First-principles data

## A15 Ta3Sn, Ta-site La, 1/24 substitution
r2SCAN results
substitutional energy: 2.3 eV

## Mn4Co3 (R-3, #148), Mn-site Cr (next to 6 Co and 2 Mn), 1/16 substitution
PBEsol results
remark: doubtful
substitutional energy: 0.3 eV

## ordered In0.25Ga0.75Se (Pmm2, #25), Se-site P (site 2 of 4), 1/16 substitution
PET-OMat-S+D3(BJ) (machine-learned potential) results
substitutional energy: 1.4 eV

## YPd5Al2 (Fmmm, #69), Al-site Sn, 1/8 substitution
PET-OMat-S (machine-learned potential) results
substitutional energy: 1.5 eV

## Ti3Al (P63/mmc), Au substituting for Al, 1 in 6
WC results
remark: doubtful: it includes the strain energy of another functional's geometry
substitutional energy: 0.3 eV

## In2Ga2Al3Sb7 (Imm2), B substituting for Al (site 1 of 2), 1 in 6
r2SCAN results
substitutional energy: 2.1 eV

## CoAl2S4 (I4_1/amd, #141), Al-site Hg, 1/8 substitution
HSE06 results
remark: not the ground state; doubtful: it includes the strain energy of another functional's geometry
substitutional energy: 4.5 eV

## Ag17Cu3 (P1, #1), Ag-site Cd (site 13 of 17), 1/34 substitution
HSE06 results
substitutional energy: -0.2 eV